extra Sn atom in organosilicate glass (SiCOH) with one methyl group to three Si, charge +2, mean over cells' lowest sites; r²SCAN (remark: this method missed its lab check; the glass is a bond-switching model); distance from Sn to its nearest atom: 2.30 Å